RPBE on rescaled rev-vdW-DF2 geometries gives subsurface interstitial O under the TiN(100) surface (the most weakly bound atom of an adsorbed layer of 5.6 O atoms/nm² (4 per cell), with the others left on the surface, most stable site 2.15 to 4.3 Å deep) (remark: the same calculation in rev-vdW-DF2 missed its lab check on pure metals; metastable, as a structure with a displaced host atom lies over 1 eV lower; reference state: metastable, as a structure with a displaced host atom lies lower) an energy relative to the O adatom of 3.53 eV.